DFT results

[r2SCAN+rVV10] C9H14Cl2OTi (P21): electron effective mass me* at 13° from a = 26 m₀, electron effective mass along b = 28 m₀, effective mass of electrons at an angle of 13° to the normal of the ab plane = 40 m₀
[DFT (r2SCAN)] LiLa4PdO8 (Cmmm): me* along a = 2.5 m₀, electron effective mass along the c axis = 2.5 m₀